Relaxed structures from a DFT study of N on As's site at the Ga core of the perfect 60° dislocation in GaAs (F-43m)

They can include metastable forms and reference structures, such as a clean host or a free molecule. Learned potentials proposed many of the starting structures, and made any amorphous part.

The defect in the dipole's cell (As287Ga288N, charge +2), relaxed in r2SCAN:
576
Lattice="18.9511 -19.7375 -0.8986 22.6495 19.7375 0.508 0 0 16.0337" pbc="T T T"
As 24.826 -0.43 -0.247
As 23.025 -3.702 0.002
Ga 18.338 -2.879 -0.014
Ga 25.334 -2.86 0.002
Ga 23.19 -6.166 0.134
As 16.095 -3.754 0.078
As 20.629 -16.862 0.215
Ga 23.013 -16.024 0.208
As 23.186 -13.557 0.237
As 25.609 -10.269 0.227
Ga 20.931 -9.45 0.22
As 20.88 -6.987 0.157
As 27.964 -6.912 0.198
Ga 16.265 -6.199 0.219
As 30.35 -3.426 0.164
Ga 16.1 -16.039 0.271
As 16.27 -13.584 0.335
Ga 25.553 -12.762 0.25
Ga 18.576 -12.743 0.268
As 18.625 -10.285 0.269
Ga 27.956 -9.434 0.267
Ga 30.305 -5.986 0.264
Ga 14.052 -9.499 0.389
As 14.006 -7.07 0.389
Ga 11.645 -3.008 0.409
As 11.136 -0.636 0.38
As 11.763 -10.32 0.52
Ga 32.881 -2.749 0.487
Ga 9.479 -6.363 0.625
As 7.165 -7.042 0.732
As 40.412 -0.437 0.67
As 33.502 -0.331 0.741
Ga 35.9 0.43 0.698
As 9.472 -3.982 0.752
Ga 5.172 -2.853 0.882
As 36.439 2.86 0.852
Ga 34.404 7.001 0.972
As 5.703 -0.437 1.075
Ga 8.128 0.338 1.069
Ga 1.184 0.438 1.052
As 8.818 2.748 1.138
Ga 31.813 3.928 1.093
As 32.072 6.323 1.079
As 11.316 6.005 1.248
Ga 27.578 7.088 1.246
Ga 29.817 10.29 1.174
N 29.922 3.234 1.278
Ga 11.358 3.456 1.264
Ga 13.654 6.924 1.324
As 13.661 9.445 1.271
As 27.526 9.503 1.269
Ga 16.005 10.27 1.347
Ga 25.337 13.583 1.345
Ga 25.455 3.732 1.433
As 18.412 6.151 1.408
As 25.33 6.183 1.361
Ga 20.718 6.98 1.406
As 20.675 9.442 1.378
Ga 22.979 10.279 1.354
As 23.032 12.737 1.383
As 16.067 12.759 1.352
Ga 18.426 13.555 1.396
As 25.507 16.037 1.426
As 14.447 -0.535 1.542
As 16.262 2.837 1.461
As 23.219 2.857 1.513
Ga 18.568 3.686 1.492
As 18.62 16.021 1.461
Ga 20.992 16.86 1.468
As 21.37 -0.438 1.741
As 28.365 -0.209 1.715
Ga 16.682 0.39 1.663
Ga 23.632 0.419 1.721
Ga 30.228 1.35 1.854
As 19.522 -3.711 2.013
As 26.65 -3.59 2.047
Ga 21.804 -2.878 1.974
Ga 14.933 -2.919 2.062
Ga 29.006 -2.672 2.086
Ga 19.519 -16.024 2.226
Ga 22.04 -12.727 2.241
As 22.102 -10.257 2.227
Ga 24.436 -9.434 2.22
As 17.424 -7.008 2.224
As 24.412 -6.95 2.153
Ga 19.706 -6.167 2.152
Ga 26.745 -6.092 2.175
As 17.178 -16.885 2.266
As 19.707 -13.563 2.266
Ga 15.18 -12.722 2.347
As 29.121 -10.316 2.289
Ga 17.486 -9.456 2.275
As 31.48 -6.886 2.298
As 15.2 -10.289 2.379
Ga 12.876 -6.261 2.409
As 12.748 -3.848 2.394
Ga 10.645 -9.517 2.545
Ga 33.857 -6.122 2.451
As 34.009 -3.637 2.507
As 10.619 -7.119 2.602
Ga 36.442 -2.867 2.57
As 36.948 -0.433 2.698
Ga 39.332 0.417 2.684
Ga 32.479 0.808 2.684
Ga 6.077 -6.204 2.761
Ga 8.462 -3.087 2.796
Ga 35.416 3.819 2.839
As 6.161 -3.774 2.864
Ga 28.922 3.871 2.938
As 33.114 3.141 2.967
As 35.537 6.229 2.954
As 9.044 -0.721 3.097
As 2.263 -0.417 3.051
Ga 4.641 0.438 3.078
As 5.195 2.865 3.11
Ga 7.647 3.624 3.137
Ga 31.001 7.145 3.103
As 7.758 6.115 3.16
As 28.751 6.274 3.2
Ga 10.14 6.893 3.231
As 30.968 9.537 3.161
As 12.671 2.71 3.307
Ga 12.491 10.32 3.253
Ga 26.4 10.301 3.291
As 26.431 12.738 3.337
Ga 13.148 0.243 3.425
As 26.706 2.948 3.383
Ga 14.995 3.639 3.422
As 14.883 6.124 3.353
As 21.892 6.158 3.416
Ga 17.212 6.965 3.398
Ga 24.172 7.004 3.361
As 17.184 9.443 3.361
As 24.118 9.454 3.353
Ga 19.513 10.261 3.381
As 19.576 12.728 3.399
Ga 21.904 13.562 3.397
Ga 24.433 16.885 3.445
As 19.777 2.858 3.524
Ga 22.055 3.702 3.5
As 22.099 16.021 3.464
As 17.903 -0.44 3.714
Ga 20.169 0.411 3.706
Ga 27.072 0.527 3.673
As 24.851 -0.413 3.758
As 23.031 -3.695 4.006
Ga 18.341 -2.874 3.994
Ga 25.342 -2.85 4.006
Ga 23.193 -6.161 4.139
As 16.098 -3.747 4.086
As 20.629 -16.863 4.223
Ga 23.013 -16.024 4.216
As 23.186 -13.556 4.245
As 25.61 -10.269 4.234
Ga 20.932 -9.448 4.227
As 20.883 -6.984 4.164
As 27.964 -6.91 4.204
Ga 16.273 -6.189 4.228
As 30.34 -3.422 4.175
Ga 16.077 -16.039 4.27
As 16.265 -13.583 4.339
Ga 25.552 -12.761 4.257
Ga 18.573 -12.742 4.275
As 18.625 -10.283 4.275
Ga 27.956 -9.433 4.271
Ga 30.303 -5.984 4.265
Ga 14.072 -9.478 4.398
As 14.015 -7.054 4.398
Ga 11.645 -3.01 4.417
As 11.136 -0.637 4.389
As 11.787 -10.285 4.53
Ga 32.853 -2.714 4.488
Ga 9.479 -6.367 4.633
As 7.165 -7.047 4.743
As 40.414 -0.438 4.678
As 33.384 -0.267 4.684
Ga 35.83 0.456 4.68
As 9.472 -3.985 4.76
As 36.399 2.877 4.833
Ga 5.171 -2.854 4.892
Ga 32.133 3.97 5.041
Ga 34.44 7.048 4.982
As 5.703 -0.438 5.085
Ga 8.128 0.337 5.079
Ga 1.186 0.436 5.061
As 8.817 2.748 5.148
As 29.907 3.09 5.076
As 32.129 6.361 5.083
Ga 27.589 7.03 5.241
Ga 29.818 10.284 5.187
Ga 11.359 3.456 5.274
As 11.317 6.005 5.256
Ga 13.655 6.924 5.333
As 13.661 9.445 5.279
As 27.54 9.461 5.263
Ga 25.513 3.747 5.396
As 18.413 6.151 5.417
As 25.327 6.185 5.362
Ga 20.721 6.979 5.415
As 20.675 9.442 5.388
Ga 16.006 10.27 5.356
Ga 22.98 10.277 5.365
As 23.033 12.735 5.394
As 16.067 12.759 5.36
Ga 18.427 13.555 5.405
Ga 25.337 13.583 5.357
As 25.507 16.037 5.437
As 16.261 2.837 5.471
As 23.262 2.866 5.499
Ga 18.567 3.686 5.503
As 18.62 16.02 5.469
Ga 20.992 16.86 5.477
As 14.448 -0.534 5.551
As 21.379 -0.433 5.746
As 28.276 -0.358 5.74
Ga 16.682 0.39 5.672
Ga 23.642 0.424 5.723
As 19.525 -3.709 6.02
Ga 21.808 -2.875 5.98
As 26.61 -3.653 6.057
Ga 14.933 -2.918 6.071
Ga 28.956 -2.766 6.11
Ga 30.259 0.91 6.078
Ga 19.508 -16.026 6.229
Ga 22.034 -12.734 6.248
As 22.093 -10.267 6.235
Ga 24.426 -9.451 6.228
As 17.426 -7.008 6.232
As 24.393 -6.973 6.161
Ga 19.708 -6.166 6.159
Ga 26.722 -6.134 6.185
As 17.163 -16.882 6.266
As 19.701 -13.566 6.274
As 29.12 -10.314 6.295
Ga 17.488 -9.458 6.284
As 31.478 -6.882 6.303
Ga 15.178 -12.729 6.358
As 15.202 -10.293 6.388
Ga 12.875 -6.26 6.419
As 12.747 -3.847 6.404
Ga 33.853 -6.111 6.451
As 34.006 -3.62 6.496
Ga 10.643 -9.518 6.556
As 10.617 -7.12 6.612
Ga 36.438 -2.856 6.571
As 36.92 -0.418 6.673
Ga 39.313 0.42 6.676
Ga 6.078 -6.208 6.77
Ga 8.463 -3.089 6.804
Ga 32.549 0.738 6.81
As 6.162 -3.778 6.873
Ga 35.442 3.792 6.879
As 33.153 3.09 7.019
As 35.536 6.214 6.965
As 9.045 -0.723 7.105
As 2.261 -0.418 7.061
Ga 4.639 0.438 7.087
As 5.191 2.865 7.119
Ga 7.645 3.624 7.146
Ga 31.006 7.117 7.111
Ga 28.78 3.883 7.152
As 7.757 6.115 7.168
As 28.734 6.29 7.241
Ga 10.139 6.894 7.239
As 30.969 9.517 7.168
As 12.674 2.711 7.317
Ga 12.49 10.323 7.26
Ga 26.411 10.279 7.288
As 26.436 12.721 7.34
Ga 13.149 0.244 7.435
As 26.614 2.902 7.428
Ga 14.999 3.639 7.433
As 14.885 6.124 7.362
As 21.897 6.155 7.423
Ga 17.215 6.965 7.408
Ga 24.178 6.999 7.376
As 17.186 9.443 7.37
As 24.124 9.448 7.36
Ga 19.515 10.26 7.392
As 19.576 12.728 7.409
Ga 21.905 13.561 7.407
As 19.794 2.859 7.526
Ga 22.078 3.699 7.496
As 22.098 16.021 7.474
Ga 24.433 16.883 7.456
As 17.906 -0.439 7.721
Ga 20.173 0.411 7.712
Ga 27.052 0.482 7.701
As 24.828 -0.437 7.771
As 23.018 -3.708 8.017
Ga 18.342 -2.874 8.001
Ga 25.328 -2.874 8.017
Ga 23.186 -6.173 8.149
As 16.099 -3.747 8.094
As 20.615 -16.861 8.231
Ga 23.004 -16.025 8.224
As 25.606 -10.274 8.243
Ga 20.93 -9.453 8.237
As 20.877 -6.99 8.173
As 27.96 -6.922 8.214
Ga 16.273 -6.19 8.235
As 30.338 -3.439 8.189
Ga 16.097 -16.039 8.292
As 23.181 -13.559 8.253
Ga 25.549 -12.765 8.266
Ga 18.573 -12.743 8.285
As 18.624 -10.285 8.285
Ga 27.954 -9.441 8.281
Ga 30.303 -5.995 8.278
As 16.268 -13.584 8.352
Ga 14.072 -9.479 8.406
As 14.015 -7.056 8.407
Ga 11.645 -3.009 8.427
As 11.137 -0.636 8.398
As 11.788 -10.288 8.538
Ga 32.872 -2.744 8.503
Ga 9.478 -6.366 8.643
As 40.396 -0.431 8.677
Ga 35.895 0.441 8.712
As 7.166 -7.053 8.751
As 9.472 -3.984 8.769
As 33.492 -0.323 8.756
Ga 5.171 -2.856 8.899
As 36.435 2.866 8.869
Ga 34.443 7.044 8.99
As 5.703 -0.439 9.092
Ga 8.128 0.336 9.086
Ga 1.173 0.439 9.064
Ga 32.125 3.971 9.057
As 32.131 6.358 9.098
As 8.818 2.747 9.154
As 29.889 3.118 9.199
Ga 29.822 10.276 9.194
Ga 11.358 3.456 9.281
As 11.316 6.005 9.264
Ga 13.655 6.925 9.34
Ga 27.58 7.05 9.272
As 13.66 9.447 9.286
As 27.536 9.473 9.286
Ga 25.475 3.733 9.439
As 18.419 6.15 9.426
As 25.327 6.176 9.378
Ga 20.728 6.974 9.426
As 20.681 9.438 9.396
Ga 16.004 10.275 9.361
Ga 22.986 10.272 9.374
As 23.035 12.731 9.401
As 16.063 12.767 9.363
Ga 18.423 13.561 9.41
Ga 25.343 13.568 9.364
As 25.51 16.026 9.443
As 16.274 2.839 9.48
As 23.235 2.854 9.527
Ga 18.587 3.685 9.513
As 18.614 16.029 9.471
Ga 20.987 16.865 9.483
As 14.45 -0.534 9.559
Ga 16.685 0.391 9.68
Ga 23.631 0.412 9.737
As 21.369 -0.44 9.757
As 28.274 -0.372 9.758
As 19.519 -3.714 10.029
Ga 21.801 -2.882 9.99
As 26.605 -3.663 10.067
Ga 14.934 -2.918 10.079
Ga 28.951 -2.78 10.119
Ga 30.264 0.893 10.055
Ga 19.506 -16.027 10.247
As 22.091 -10.27 10.245
Ga 24.423 -9.456 10.237
As 17.422 -7.012 10.241
As 24.39 -6.979 10.171
Ga 19.703 -6.171 10.169
Ga 26.719 -6.143 10.194
As 17.161 -16.883 10.295
As 19.699 -13.568 10.285
Ga 22.032 -12.736 10.258
As 29.119 -10.319 10.305
Ga 17.484 -9.461 10.294
As 31.478 -6.89 10.315
Ga 15.173 -12.733 10.37
As 15.199 -10.297 10.397
Ga 12.875 -6.262 10.427
As 12.748 -3.848 10.412
Ga 33.854 -6.124 10.466
As 34.011 -3.638 10.519
Ga 10.643 -9.521 10.565
As 10.617 -7.122 10.621
Ga 36.444 -2.863 10.586
As 36.948 -0.429 10.712
Ga 39.329 0.418 10.699
Ga 6.077 -6.208 10.776
Ga 8.462 -3.089 10.813
Ga 32.551 0.721 10.806
As 6.161 -3.777 10.88
Ga 35.434 3.785 10.896
As 33.144 3.078 11.034
As 35.531 6.208 10.976
As 9.044 -0.722 11.113
As 2.258 -0.417 11.061
Ga 4.637 0.438 11.091
As 5.191 2.865 11.123
Ga 31.006 7.11 11.131
Ga 7.645 3.623 11.152
As 7.756 6.113 11.176
Ga 10.138 6.891 11.247
As 30.97 9.512 11.179
As 12.673 2.711 11.323
Ga 28.781 3.889 11.286
As 28.731 6.294 11.272
Ga 12.489 10.317 11.269
Ga 26.415 10.271 11.318
Ga 13.148 0.243 11.442
Ga 14.998 3.639 11.437
As 14.884 6.124 11.368
As 21.902 6.152 11.438
Ga 17.214 6.966 11.413
Ga 24.183 6.994 11.391
As 17.184 9.445 11.374
As 24.125 9.444 11.374
Ga 19.514 10.262 11.396
As 19.575 12.73 11.411
As 26.437 12.716 11.357
Ga 21.904 13.562 11.41
As 19.803 2.86 11.549
As 26.616 2.898 11.46
Ga 22.092 3.696 11.535
As 22.097 16.023 11.476
Ga 24.433 16.884 11.456
As 17.905 -0.44 11.731
Ga 20.171 0.41 11.725
Ga 27.05 0.477 11.717
As 24.824 -0.442 11.78
As 23.015 -3.711 12.026
Ga 18.341 -2.875 12.012
Ga 25.325 -2.878 12.026
As 16.098 -3.749 12.103
As 20.63 -16.864 12.238
Ga 23.013 -16.026 12.232
Ga 20.926 -9.456 12.246
As 20.874 -6.993 12.183
As 27.959 -6.924 12.223
Ga 16.271 -6.192 12.245
Ga 23.184 -6.176 12.159
As 30.336 -3.445 12.197
Ga 16.07 -16.042 12.315
As 23.184 -13.559 12.262
Ga 25.551 -12.766 12.274
Ga 18.569 -12.747 12.296
As 18.62 -10.288 12.295
As 25.607 -10.275 12.252
Ga 27.955 -9.442 12.29
Ga 30.302 -5.999 12.287
As 16.261 -13.587 12.364
Ga 14.069 -9.484 12.415
As 14.013 -7.059 12.416
Ga 11.645 -3.01 12.434
As 11.136 -0.637 12.405
As 11.784 -10.294 12.547
Ga 32.868 -2.746 12.517
Ga 9.478 -6.368 12.651
As 40.417 -0.438 12.691
Ga 35.884 0.445 12.729
As 7.164 -7.049 12.758
As 9.472 -3.985 12.777
As 33.475 -0.32 12.772
Ga 5.17 -2.853 12.906
As 36.392 2.872 12.908
Ga 34.431 7.037 12.999
As 5.701 -0.436 13.099
Ga 8.127 0.338 13.094
Ga 1.187 0.436 13.074
Ga 32.118 3.943 13.084
As 32.124 6.34 13.116
As 8.817 2.748 13.162
Ga 29.817 10.281 13.199
As 29.88 3.125 13.348
Ga 11.358 3.456 13.288
As 11.316 6.005 13.273
Ga 13.654 6.924 13.349
Ga 27.598 7.012 13.318
As 13.66 9.445 13.296
As 27.543 9.449 13.314
As 18.414 6.152 13.432
As 25.333 6.176 13.399
Ga 20.722 6.979 13.432
As 20.675 9.442 13.402
Ga 16.005 10.269 13.37
Ga 22.98 10.276 13.38
As 23.032 12.735 13.407
As 16.067 12.758 13.374
Ga 18.426 13.554 13.419
Ga 25.337 13.583 13.367
As 25.506 16.038 13.449
As 16.263 2.837 13.486
Ga 18.57 3.685 13.517
Ga 25.549 3.739 13.498
As 18.623 16.02 13.481
Ga 20.995 16.86 13.491
As 14.447 -0.536 13.567
As 23.288 2.865 13.564
Ga 16.681 0.389 13.688
Ga 23.635 0.418 13.747
As 21.372 -0.436 13.766
As 28.257 -0.381 13.767
As 19.521 -3.713 14.039
Ga 21.804 -2.879 14.001
As 26.603 -3.664 14.076
Ga 14.932 -2.92 14.088
Ga 28.948 -2.781 14.123
Ga 30.255 0.864 14.065
Ga 19.519 -16.027 14.249
Ga 24.424 -9.454 14.245
As 24.39 -6.979 14.179
Ga 19.703 -6.17 14.179
Ga 26.718 -6.142 14.202
As 17.18 -16.887 14.291
As 19.704 -13.568 14.292
Ga 22.036 -12.735 14.266
As 22.093 -10.269 14.253
As 29.12 -10.315 14.315
Ga 17.48 -9.464 14.304
As 17.422 -7.014 14.251
As 31.48 -6.886 14.326
Ga 15.165 -12.739 14.381
As 15.193 -10.302 14.407
Ga 12.874 -6.262 14.435
As 12.747 -3.849 14.42
Ga 33.858 -6.126 14.474
As 34.019 -3.641 14.524
Ga 10.641 -9.52 14.571
As 10.617 -7.122 14.629
Ga 36.451 -2.867 14.591
As 36.959 -0.434 14.713
Ga 39.338 0.414 14.704
Ga 6.077 -6.204 14.783
Ga 8.462 -3.087 14.82
Ga 32.544 0.71 14.835
As 6.161 -3.773 14.887
Ga 35.366 3.78 14.945
As 35.518 6.199 14.986
As 9.044 -0.72 15.121
As 2.262 -0.417 15.075
Ga 4.64 0.438 15.103
As 5.194 2.865 15.134
As 33.052 3.082 15.118
Ga 30.986 7.133 15.131
Ga 7.647 3.624 15.162
As 7.757 6.115 15.186
As 30.966 9.528 15.182
As 12.671 2.711 15.332
As 28.755 6.229 15.324
Ga 10.139 6.893 15.257
Ga 12.49 10.32 15.279
Ga 26.401 10.3 15.309
Ga 13.148 0.244 15.45
Ga 14.995 3.639 15.446
As 14.883 6.124 15.377
As 21.892 6.157 15.442
Ga 17.212 6.965 15.422
Ga 24.173 7.002 15.4
As 17.184 9.443 15.385
As 24.119 9.452 15.378
Ga 19.513 10.261 15.406
As 19.575 12.729 15.423
As 26.431 12.737 15.357
Ga 21.904 13.562 15.42
As 19.782 2.857 15.546
As 26.718 2.922 15.537
Ga 22.061 3.7 15.523
As 22.098 16.022 15.489
Ga 24.433 16.885 15.468
Ga 28.967 3.803 15.628
As 17.902 -0.443 15.739
Ga 20.168 0.409 15.731
Ga 27.046 0.492 15.736
